{"formula": "Ta₃Mn", "sg": "Pm-3n, No. 223", "case": "neutral Mn-on-Ta antisite, supercell of 32 atoms, under manganese-rich conditions", "xc": "AM05", "remark": "doubtful: it includes the strain energy of another functional's geometry", "E_form [eV]": 0.32}
{"formula": "HgPo", "sg": "P3121", "case": "Cd substituting for Hg, 16.7% Cd", "xc": "HSE06", "unit-cell edge length a [Å]": 4.764, "c lattice constant [Å]": 10.53, "mean dopant-site bond length (CN = 4) [Å]": 2.969, "relative change in volume per atom [%]": 0.659}
{"formula": "Ti2NiAl3", "sg": "P63/mmc", "case": "(10-10) surface, 4.4 Å film", "xc": "r2SCAN", "density of states within about 0.2 eV of the Fermi energy [states/eV per atom]": 0.740, "spin polarization near the Fermi level [%]": -9.68, "maximum site-projected spin moment [μB]": 0.974}
{"formula": "W₈Ge₂GaSi₁₃", "sg": "Imm2, No. 44", "case": "two widely spaced dopants", "xc": "rev-vdW-DF2", "density of states within about 0.4 eV of the Fermi energy [states/eV per atom]": 0.205}
{"formula": "Y₂NiPdAs₂", "sg": "Pmc2₁, No. 26", "xc": "SevenNet-l3i5 (machine-learned potential)", "Debye temperature ΘD from the average sound velocity [K]": 278.1}
{"formula": "Cd4ZnSSe4", "sg": "R3m", "case": "neutral Cd vacancy (site 4 of 4), 30-atom cell, from the pure elements", "xc": "SevenNet-l3i5 (machine-learned potential)", "E_form [eV]": 3.31}
{"formula": "Cd₂CuP₂O₈", "sg": "P-1, No. 2", "case": "(001)-oriented surface, slab thickness = 6.5 Å", "xc": "r²SCAN+D3(BJ)-ATM", "net spin moment [μB per atom]": 0.08}
{"formula": "ZnAl3", "sg": "P4/mmm", "case": "(110) surface, 6.0 Å film", "xc": "r2SCAN", "mean NN distance [Å]": 2.775, "z_max − z_min of the slab's atomic positions [Å]": 4.223, "minimum interatomic distance [Å]": 2.740}
{"formula": "KCu2NbSe4", "sg": "Pm", "case": "As substituting for Se (next to 1 Cu and 1 Nb), 1 in 16", "xc": "r²SCAN+D3(BJ)", "total magnetic moment per cell [μB]": 1, "maximum site-projected spin moment [μB]": 0.268}
{"formula": "Mg₂Ga", "sg": "P-62m, No. 189", "case": "Sn replacing Mg (13-fold site), 1 out of 18", "xc": "r²SCAN+rVV10", "remark": "doubtful", "density of states within about 0.4 eV of the Fermi energy [states/eV per atom]": 0.307}
{"formula": "RhPt₄", "sg": "I4/m, No. 87", "xc": "rSCAN", "density of states within about 0.4 eV of the Fermi energy [states/eV per atom]": 1.554}
{"formula": "Ba2AuO2Br", "sg": "R-3m", "case": "(11-20) surface, 8.6 Å film", "xc": "r2SCAN", "ionisation energy [eV]": 3.60}
{"formula": "PdSnSe₄", "case": "ultrathin sheet", "xc": "PBEsol", "ionisation energy [eV]": 5.58}
{"formula": "CsCl-type CaPd", "case": "(110)-oriented surface, slab thickness = 9.8 Å", "xc": "HSE06", "density of states within about 0.2 eV of the Fermi energy [states/eV per atom]": 0.360}
{"formula": "TiS", "sg": "P63/mmc", "case": "P substituting for S, 1 in 18", "xc": "LDA", "density of states within about 0.4 eV of the Fermi energy [states/eV per atom]": 0.656}
{"formula": "Hg6ZnSe3Te4", "sg": "Cm", "case": "neutral Te vacancy (site 1 of 4), 42-atom cell, from the pure elements", "xc": "SevenNet-l3i5 (machine-learned potential)", "E_form [eV]": 1.66}
{"formula": "PbTe₂", "sg": "Pnnm, No. 58", "case": "(001)-oriented surface, slab thickness = 4.7 Å", "xc": "r2SCAN", "ionisation energy [eV]": 4.83}
{"formula": "Mg₂HfTiP₃N", "sg": "C2/m, No. 12", "xc": "PBEsol+DMFT", "largest long-lived d-shell local moment in the paramagnetic state [μB]": 0.000, "largest instantaneous d-shell magnetic moment [μB]": 1.452, "quasi-particle mass in units of the bare band mass": 1.069}
{"formula": "Hf₄CoZn", "sg": "P4/mmm, No. 123", "xc": "SevenNet-0 (machine-learned potential)", "bulk modulus B0 [GPa]": 116}
{"formula": "W₂Fe₃P", "sg": "P6₃/mmc, No. 194", "xc": "PBEsol", "C13 [GPa]": 203.1, "C33 [GPa]": 389.8, "C44 [GPa]": 127.5, "maximum site-projected spin moment [μB]": 0.733, "Poisson's ratio (Hill)": 0.332, "vL (polycrystal) [km s⁻¹]": 5.728}
{"formula": "ZrPt5As", "sg": "P4/mmm", "case": "neutral Zr vacancy, 28-atom cell", "xc": "r2SCAN", "density of states within about 0.4 eV of the Fermi energy [states/eV per atom]": 0.269}
{"formula": "Bi₄Ta₂O₁₁", "sg": "P-1, No. 2", "case": "Ge replacing Ta (site 2 of 2), 1 out of 4", "xc": "HSE06", "unit-cell edge length a [Å]": 6.540, "b-axis length [Å]": 7.578, "c lattice constant [Å]": 9.856, "mean dopant-site bond length (CN = 6) [Å]": 1.919, "relative change in volume per atom [%]": -3.700}
{"formula": "BiGaSnTe", "sg": "R3m", "case": "neutral Bi-on-Ga antisite, 28-atom cell", "xc": "r²SCAN+D3(BJ)", "mean outward relaxation of the nearest neighbours around the defect [Å]": 0.329, "maximum atomic displacement in the host lattice [Å]": 0.536}
{"formula": "Cu₄SiGeTe₆", "sg": "Cm, No. 8", "xc": "HSEsol", "calculated energy gap [eV]": 0.00}